Calculated properties

According to r2SCAN+rVV10, the reaction O-H* + O-Mn(EtCp)* → (O)2Mn* + EtCpH (later ligand exchange; following O-H* + Mn(EtCp)2 → O-Mn(EtCp)* + EtCpH; the grafted Mn is bonded to one O and one OH of the surface) on amorphous SiO2 with 4.1 OH per nm² (1.45 nm² cell) (remark: this method missed its lab check on barriers; one patch of a glass that a learned potential made; the reference surface isn't in its lowest form) has an activation barrier from the start of the path of 0.37 eV, a reverse barrier from the adsorbed products of 0.64 eV and an effective energy barrier including the desorption step (largest climb from any state to any later state) of 1.33 eV.
According to RPBE//rev-vdW-DF2, H2O(ads) on Ru(0001) with an initial acetylacetonate coverage of 2.5 per nm² (1.59 nm² cell, acac: acetylacetonate) (remark: the same calculation in rev-vdW-DF2 missed its lab check on clean surfaces) has an adsorption energy (negative values indicate binding) of -0.37 eV.
According to ωB97M-V/C-PCM//B3LYP-D4, the aqueous cleavage of the Si-O bond of Si(CH=CH2)(CH3)2-OSiH3 (a cluster model of a silylated oxide or low-k film) by water (helped by H3PO4) (with 3 extra explicit water molecules and 1 M etchant, via an associative route) (remark: this method missed its lab check; the change with temperature is unreliable) has a common logarithm of the transition-state theory (TST) rate per bond per second in 1 molar etchant at 80 °C of -6.1 and a common logarithm of the transition-state theory (TST) rate per bond per second in 1 molar etchant at 160 °C of -4.5.
At the r2SCAN level, the point defect V_{Te} in sphalerite zinc telluride (total magnetic moment 1 μB for q = +1 and 0 μB for q = 0) (remark: one charge is never the lowest (negative U); from an extrapolated curve; such values missed their lab check) shows a structural relaxation energy of the q = +1 state from the atomic positions of the q = 0 state of 0.67 eV.
According to HSE06, a Si vacancy near the interface of nitrided SiO2 on Si0.75Ge0.25(110) strained to Si (z = 8.5 Å into Si0.75Ge0.25, with z = 0 at interface 1, site surrounded by 3 Ge and 1 Si nearest neighbours) (remark: one site in one model; this method missed its lab check) has a U_eff = E(q+1) + E(q−1) − 2E(q) at q = +1 of 0.11 eV, a U_eff = E(q+1) + E(q−1) − 2E(q) at q = 0 of 0.65 eV, a U_eff = E(q+1) + E(q−1) − 2E(q) at q = -1 of 0.28 eV and a U_eff = E(q+1) + E(q−1) − 2E(q) at q = -2 of 0.34 eV.
At the ωB97M-V//ωB97X-D3(BJ) level, gaseous TiCl3(hmds) (name: (bis(trimethylsilyl)amido)trichlorotitanium) (remark: not checked against measurements) shows a vertical ionization energy of 9.52 eV, an adiabatic IP of 8.89 eV, a vertical EA of 1.83 eV, an adiabatic EA of 2.61 eV and an anion vertical detachment energy of 3.19 eV.
At the RPBE on r2SCAN+rVV10 geometries level, isolated Hf atom on substrate-free 1T-HfS2 single layer with a cross-layer S vacancy pair on nearest-neighbour top and bottom sites (remark: not checked against measurements; a trap on the path costs more to leave; assumes that the spin changes freely) shows an energy barrier for passing through the monolayer from the landing site of 1.59 eV.
At the r2SCAN+rVV10 level, the band of the Si-N stretch of NH2 bonded to Si (mixed with the motion of the slab's own bonds; 7 modes per cell) at the reacting site before the step N-H* + MoCl5 → N-MoCl4* + HCl on (0001)-oriented β-Si3N4 with 6.0 NH2 and 6.0 NH surface species per nm² (computational cell 1.5 nm² in area) shows an average length of the stretching bonds of 1.728 Å and a bond-projected interatomic force constant in Cartesian coordinates of 20.2 eV/Å².